First-principles data

| Formula | Symmetry | Case | Functional | Remark | Total magnetization of the cell [μB] | Maximum spin magnetic moment on a single atom [μB] |
|---|---|---|---|---|---|---|
| NaCrSSe | #160 | neutral sodium vacancy (V_Na), 28-atom cell | PBE | - | 20 | 2.740 |
| YSc2InN4 | I-4m2 | Si substituting for N (next to 2 In, 3 Sc and 1 Y), 1 in 16 | LDA | doubtful | 0.333 | 0.143 |